Simulation summary

rhombohedral MoSTe (space group #160), -1% biaxial strain in the (0001) plane / HSE06+D3(BJ) / calculated band gap 1.0 eV
Na3In3SeS5 (space group P31m), at 2 GPa / PBEsol / calculated band gap 1.9 eV
triclinic Hf₂Se₄BrCl₃ (space group #1) / RS-DDH / calculated band gap 2.6 eV
La2Co2PbSi (space group P4mm) / PBEsol+DMFT / largest long-lived d-shell local moment in the paramagnetic state 0.796 μ_B / maximum instantaneous local moment of a d shell 1.567 μ_B / quasiparticle mass renormalization 2.542
tetragonal cesium rubidium telluride CsRbTe (space group #129), +3% biaxial strain in the (001) plane, other dimensions held / PBEsol / calculated band gap 1.8 eV
rhombohedral yttrium nitride Y₃N₂ (space group #166) / vdW-DF3-opt2 / DOS within ~0.2 eV of EF 0.662 states/eV per atom
tetragonal zinc gallium sulfide Zn₅Ga₂S₈ (space group #119) / PET-OMat-S (machine-learned potential) / modulus of rigidity (Hill average) 31.54 GPa / E_VRH 79.74 GPa / C11 101.5 GPa / C12 21.89 GPa / C13 44.57 GPa / C33 82.01 GPa
rhombohedral Rh-Co-Al compound RhCo₂Al₄ (space group #166) / AM05 / mean atomic volume 13 Å3/atom
cubic barium scandium titanium oxide Ba₂ScTiO₆ (space group #225), on the lattice of Ba2ScSnO6 / r2SCAN / DOS within ~0.2 eV of EF 0.677 states/eV per atom
rhombohedral lead titanium oxide PbTiO₃ (space group #160), on the lattice of PbHfO3 / r2SCAN / wavenumber of the lowest-lying optical phonon at the Brillouin zone centre (negative if imaginary) 67.66 cm-1 / average high-frequency dielectric constant 5.797 / direction-averaged n(0) 2.408 / birefringence (ne − no) -0.312; vs observed: unstrained PbTiO3 (P4mm): electronic permittivity = 6.25, refractive index = 2.668 (ceramic, at 633 nm)
orthorhombic Li₄Na₂PSb (space group #25) / PET-MAD-S 1.6 (machine-learned potential) / heat of formation -0.6 eV/atom
tetragonal CuHfGeSi (space group #129) / HSE06 / bulk modulus B 134 GPa
tetragonal Ag-Pt compound AgPt (space group #129), on the lattice of RuPt / PBEsol (remark: without LO-TO splitting) / highest phonon wavenumber at q = 0 (without LO–TO splitting) 249 cm-1
rhombohedral Sr-Au-Ga compound SrAu₂Ga (space group #166) / r2SCAN / wavenumber of the lowest-lying optical phonon at the Brillouin zone centre (negative if imaginary) 62.85 cm-1
monoclinic HfCs₂Cl₂I₄ (space group #12) / PBEsol / average high-frequency dielectric constant 3.983 / direction-averaged n(0) 1.996
cubic Ca-Cd compound Ca₃Cd (space group #221) / HSE06 / DOS within ~0.2 eV of EF 0.807 states/eV per atom